First-principles data

At the HSE level, Sr₂ZrPdO₆ in #225 shows a calculated band gap of 3.2 eV.

According to WC, HfGeSi₄N₈ in #6 has a calculated band gap of 2.8 eV.